Calculated properties

Within r2SCAN+U, a neutral O vacancy in Li2Mn2Si2O7 (Ama2) is found to have a change of the net moment by a vacancy of 0.00 μB. A neutral vacant oxygen site (Va_O) in Ca2Ga2GeO7 (P21, no. 4) was studied in r2SCAN+rVV10, where its change of the net moment by a vacancy equals 0.00 μB. A neutral vacant praseodymium site (Va_Pr) in PrIr2Ga2 (P4/nmm, no. 129) was studied in r2SCAN meta-GGA (remark: 4f moments left out), where its change of the net moment by a vacancy equals 0.00 μB. Within r2SCAN meta-GGA, a neutral vacant zinc site (Va_Zn) in BeZnSi2P4 (I-4, no. 82) is found to have a change of the net moment by a vacancy of 0.00 μB. A neutral N vacancy in Ce3B2N4 (Immm) was studied in r2SCAN meta-GGA, where its change of the net moment by a vacancy equals 0.43 μB. Within r2SCAN meta-GGA, a neutral vacant oxygen site (Va_O) in LiNdTiO4 (P4/nmm, no. 129) (remark: 4f moments left out) is found to have a change of the net moment by a vacancy of 0.00 μB. A neutral vacant yttrium site (Va_Y) in YPtAs (P63/mmc, no. 194) was studied in r2SCAN meta-GGA, where its change of the net moment by a vacancy equals 0.00 μB. A neutral vacant antimony site (Va_Sb) in TbSbTe3 (R3m, no. 160) was studied in r2SCAN+rVV10 (remark: 4f moments left out), where its change of the net moment by a vacancy equals 0.00 μB. A neutral vacant oxygen site (Va_O) in ScInIrO6 (P321, no. 150) was studied in r2SCAN meta-GGA, where its change of the net moment by a vacancy equals 0.20 μB. A neutral vacant sulfur site (Va_S) in Ir2S7 (P21/m, no. 11) was studied in r2SCAN+rVV10, where its change of the net moment by a vacancy equals 0.00 μB. A neutral vacant copper site (Va_Cu) in Tb8Cu3Te16 (P1, no. 1) was studied in r2SCAN+rVV10 (remark: 4f moments left out), where its change of the net moment by a vacancy equals 0.00 μB. Within r2SCAN meta-GGA, a neutral vacant nitrogen site (Va_N) in CaHf4N6 (C2/m, no. 12) is found to have a change of the net moment by a vacancy of 0.00 μB. A neutral O vacancy in Sr6HoSc(BO3)6 (R-3) was studied in r2SCAN meta-GGA (remark: 4f moments left out), where its change of the net moment by a vacancy equals 0.00 μB. Within r2SCAN meta-GGA, a neutral Se vacancy in CsBi4Se7 (C2/m) is found to have a change of the net moment by a vacancy of 0.00 μB. Within r2SCAN meta-GGA, a neutral N vacancy in Ti4MoN4 (I4/m) is found to have a change of the net moment by a vacancy of 0.00 μB. A neutral Co vacancy in Co2MnGe (Fm-3m) was studied in r2SCAN meta-GGA, where its change of the net moment by a vacancy equals -2 μB.